DFT results

| crystal | method | remark | result |
|---|---|---|---|
| reaction Ta(N(CH3)2)3(NH)* → Ta(N(CH3)2)3N* + H* on N-terminated ε-TaN(10-11) | rev-vdW-DF2 | - | nitrogen-hydrogen distance in the activated complex (bond being broken) 1.35 Å; rigid-slab imaginary frequency at the first-order saddle point, given as a positive number 1473 cm^-1; q_ads(TS), net Bader charge -0.55 e; ZPE correction to the forward barrier -0.10 eV |
| reaction Mo((CH3)3CNH)((CH3)3CN)(NH3)* → Mo((CH3)3CN)2(NH3)* + H* on Mo/N-terminated β-Mo2N(001) | rev-vdW-DF2 | the program warned about an electronic state; the barrier may be too low, as DFT didn't follow the whole path | nitrogen-hydrogen distance in the activated complex (bond being broken) 1.42 Å; rigid-slab imaginary frequency at the first-order saddle point, given as a positive number 1329 cm^-1; q_ads(TS), net Bader charge -0.59 e; ZPE correction to the forward barrier -0.18 eV |
| NH2(a) + O(a) → NH(a) + OH(a) step at the silicon-terminated (011) plane of the MnP-type phase of RhSi (indexed with b < a < c) | rev-vdW-DF2 | - | nitrogen-hydrogen distance in the activated complex (bond being broken) 1.32 Å; TS H···O distance (bond formation) 1.22 Å; rigid-slab imaginary frequency at the first-order saddle point, given as a positive number 1122 cm^-1; q_ads(TS), net Bader charge -1.92 e; ZPE correction to the forward barrier -0.09 eV |
| decomposition of surface-bound NHN to surface-bound N2 and hydrogen adatom on Rh(111) | rev-vdW-DF2 | the saddle is mainly another motion than the bond's breaking | nitrogen-hydrogen distance in the activated complex (bond being broken) 1.05 Å; rigid-slab imaginary frequency at the first-order saddle point, given as a positive number 91 cm^-1; q_ads(TS), net Bader charge -0.13 e; ZPE correction to the forward barrier -0.07 eV |